DFT results

Within PBE0-D3(BJ) on r2SCAN+rVV10 geometries, the reaction Hf-N + NH3 → Hf-NH2 + H-N of one molecule with one Hf-N bond in Hf$_{2}$Si$_{2}$O$_{5}$N$_{2}$ in the amorphous state (at one 2.38 Å bond picked as typical, with the attacked Hf bonded to 4 O and 2 N, and the leaving N to 2 Si and 2 Hf at angles of 94°, 96° and 141° to the bond) (remark: a learned potential made the glass; the highest of 2 saddles) is found to have a theoretical supercell bandgap at the Γ point in the transition state of 4.89 eV. The reaction Si-H + H2O → Si-OH + H2 of one molecule with one Si-H bond in hydrogenated a-SiCN containing 39 atom % H (Si$_{36}$N$_{22}$C$_{28}$H$_{54}$ supercell) (at one 1.5 Å bond picked for a low transition state, with the attacked Si bonded to 1 H, 1 N and 2 C, and the leaving H to 1 Si) was studied in PBE0-D3(BJ) on r2SCAN+rVV10 geometries (remark: the glass is a bond-switching model), where its theoretical band gap E$_{g}$ at Γ of the pristine host (no molecule present) equals 5.49 eV, its theoretical E$_{g}$(Γ) of the cell in the reactant complex equals 5.50 eV, its theoretical supercell bandgap at the Γ point in the transition state equals 5.50 eV and its theoretical product-state energy gap of the cell at the Gamma point equals 5.49 eV.